With r²SCAN with HSE06 band edges, we obtain for Eu on Ca's site in Sr2CaO3 (P-3m1) a unpaired electrons (charge +2) of 5, a unpaired electrons (charge +1) of 6 and a unpaired electrons (charge 0) of 7.
Calculations on the (11$\bar{2}$0) face of cesium nitrate-II (top layer O, then half a plane of O, Cs$_2$N$_2$O$_2$ (out of Cs$_3$N$_3$O$_2$), 2 O (out of 3 O) and O, from the bulk band edges) with hybrid DFT (HSE06) yield an electron affinity of 1.68 eV.
Calculations on the (100) surface of Heusler Rh2MnSn (Fm-3m) (ending in half a plane of MnSn over 2 Rh) with DFT (r2SCAN) yield a moment within spheres of topmost atoms (Mn) of 4.21 μB and a moment within spheres of topmost atoms (Rh) of 0.29 μB.
With r²SCAN+rVV10, we obtain for the (001) face of SnZnCuAgTe$_4$ (I$\bar{4}$) (top layer half a plane of AgCu, then 2 Te) a mean surface energy of 0.54 J/m² and a mean tensile surface stress averaged over directions of 0.1 N/m.
Calculations on electron self-trapping in hafnium trisulfide (HfS$_3$) (Cmcm) with r²SCAN+rVV10 (remark: no self-trapped carrier was found) yield a trapping energy of 0.00 eV.
With DFT (r2SCAN), we obtain for a dilute Cu solute in Nb4N5 (I4/m) (remark: it replaces Nb) a heat of solution at saturation of 1.28 eV and a change of volume of 0.5 Å³ per solute atom.
With hybrid DFT (HSE06), we obtain for the (101) face of Pb$_2$K$_6$O$_5$ (P$\bar{1}$) (top layer KPbO, then O, from the bulk band edges) an ionization potential of 4.04 eV.
Calculations on a substitutional Gd impurity at the Cd site (GdCd) in GaCdAsS (R3m) with hybrid DFT (HSE06) (remark: 4f levels left out) yield a transition level above valence band (+1/0) of 1.39 eV and a transition level below conduction band (+1/0) of 0.00 eV.
With r²SCAN with HSE06 band edges, we obtain for Cl on O's site in La2O2Se (P-3m1) (in the growth that favours it most) a formation energy with Fermi level at valence band top (charge +1) of -0.97 eV.
Calculations on MnAgP$_2$S$_6$ (C2) with r²SCAN+rVV10 yield an exfoliation energy of 16.6 meV/Å², an exfoliation energy of 53 meV/atom, a layer ionisation energy of 6.00 eV, a layer electron affinity of 5.85 eV and a layer thickness between outermost nuclei of 3.39 Å.
With r²SCAN+U+rVV10, we obtain for V$_3$NaBr$_8$ (R$\bar{3}$m) a magnetisation of 0.30 T and a spin polarisation at Fermi level of 100 %.
With RPA+ on HSE06's orbitals, we obtain for Sn diffusing interstitially in monoclinic hafnium oxide (q = 0) (remark: this method missed its lab check) a migration barrier (along [1 0 1]) of 2.27 eV.
With r²SCAN+rVV10 with HSE06 band edges, we obtain for a substitutional vanadium impurity at the Cd site in Cd$_3$Se$_2$S (Cc) (4a site, fractional coordinates 0, 0.08, 0, growth limit where the defect forms most readily) a formation energy with Fermi level at valence band top (charge +3) of 0.40 eV, a formation energy with Fermi level at valence band top (charge +2) of 0.07 eV, a formation energy with Fermi level at valence band top (charge +1) of -0.01 eV and a formation energy with Fermi level at valence band top (charge 0) of 1.47 eV.
With r²SCAN with HSE06 band edges, we obtain for O vacancy in rutile GeO2 (P42/mnm) (remark: further charges may be stable) a zero phonon line (hole capture at charge 0) of 2.44 eV, a relaxation energy (hole capture at charge 0) of 1.18 eV, a mean phonon energy (hole capture at charge 0) of 62 meV, a lower bound on the Huang Rhys factor (hole capture at charge 0) of 19.1, a classical barrier to nonradiative capture (hole capture at charge 0) of 0.33 eV and an emission peak if radiative (hole capture at charge 0) of 1.26 eV.
Calculations on the (100) face of WSr$_2$O$_5$ (Pnma) (top layer half a plane of O, then Sr) with DFT (r2SCAN) yield an outer atoms move out from slab middle (O) of -0.41 Å.
Calculations on a neutral S vacancy in Ag2In2GeS6 (Cc) (site 4a at 0.2 0.01 0.8, S-rich) with DFT (r2SCAN) yield a unrelaxed formation energy of 2.61 eV and a change of net moment of 0.0 μB.
With DFT (r2SCAN), we obtain for the (101) face of T′-lanthanum cuprate (I4/mmm) (top layer CuO, then O and, on the other side, top layer O, then La) a mean surface energy of 0.99 J/m² and a mean tensile surface stress averaged over directions of 1.6 N/m.
With r²SCAN+rVV10, we obtain for a chemically disordered alloy of Cr$_{0.067}$Pb$_{0.933}$Te (Fm$\bar{3}$m) a mean sizes of spin moments in atomic spheres (Cr) of 3.80 μB.
Calculations on hafnium selenite (Hf(SeO$_3$)$_2$) (R3) with r²SCAN+rVV10 yield an energy above hull of 45 meV/atom, a cohesive energy of 5.04 eV/atom, a density of 5.25 g/cm³ and a formation energy with spin-orbit coupling of -1.796 eV/atom.
With DFT (r2SCAN), we obtain for a dilute Si dopant in Zr$_5$Te$_4$ (I4/m) (remark: it replaces Te) a heat of solution at saturation of 1.69 eV and a change of volume of -2.4 Å³ per solute atom.
With r²SCAN with HSE06 band edges, we obtain for O on F's site in SrCaF4 (R-3m) (site 6c at 0 0 0.38) a transition level above valence band (+2/+1) of 0.74 eV, a transition level below conduction band (+2/+1) of 8.30 eV, a transition level above valence band (+1/0) of 2.03 eV, a transition level below conduction band (+1/0) of 7.01 eV, a transition level above valence band (0/-1) of 4.05 eV and a transition level below conduction band (0/-1) of 4.99 eV.
Calculations on the (10$\bar{1}$1) face of AlAuS$_2$ (P6$_3$/mmc) (top layer half a plane of Al, then S, from the bulk band edges) with hybrid DFT (HSE06) yield an ionization potential of 6.38 eV.
Calculations on the vacancy-Ge pair (VY–GeY) in cubic yttrium oxide with hybrid DFT (HSE06) (remark: Ge_Y–v_Y(-4) may not be converged; some electrons of Ge_Y(-3) may be the host's own) yield a binding energy (positive if they attract) (Fermi level at the conduction band's bottom) of -1.38 eV.
Calculations on diffusion of Zn-site Al via Zn vacancies in zinc-blende ZnS (q = -1) with RPA+ on HSE06's orbitals (remark: this method missed its lab check) yield a migration barrier (in all three dimensions) of 1.47 eV.